When a freestanding (001)-oriented antipolar Pbca Hf0.5Zr0.5O2 thin film with a thickness of 2 cation layers (bare slab with cations ordered in alternating Hf and Zr planes, Miller indices for a 10.0 × 5.2 × 5.1 Å cell) is calculated with LDA on r2SCAN+rVV10 geometries (remark: not checked against measurements; the film left that phase as it relaxed, and what it became depends on the search), the excess energy per surface area (mean of both faces, relative to the crystal) is 1.498 J/m², the energy relative to the bulk monoclinic (P21/c) phase is 1254.5 meV per cation and the magnitude of the difference between its faces' vacuum levels is 0.00 eV.